r2SCAN run on Sr₄IrAu(101) surface (No. 123), film thickness 16.9 Å finished: γ_surf = 0.46 J m-2
BLYP run on MgLa₃Al(001) surface (No. 63), film thickness 10.9 Å (remark: doubtful: it includes the strain energy of another functional's geometry) finished: γ_surf = 0.58 J m-2
PBEsol run on Zr₄AlC₂Sb(112̄0) surface (No. 187), film thickness 5.0 Å finished: γ_surf = 2.05 J m-2
r2SCAN run on SrTiSn₃(112̄0) surface (No. 194), film thickness 3.5 Å finished: γ_surf = 1.10 J m-2
r²SCAN+SOC run on RhPt₅(100) surface (No. 65), film thickness 9.7 Å finished: γ_surf = 2.15 J m-2
HISS run on Sr₂MgSn(110) surface (No. 225), film thickness 17.0 Å (remark: doubtful: it includes the strain energy of another functional's geometry) finished: γ_surf = 0.55 J m-2
r2SCAN run on SnGe₃Se₃Te(112̄0) surface (No. 160), film thickness 10.1 Å finished: γ_surf = 0.28 J m-2
PBEsol run on Ta₅Pt(110) surface (No. 12), film thickness 9.5 Å finished: γ_surf = 2.98 J m-2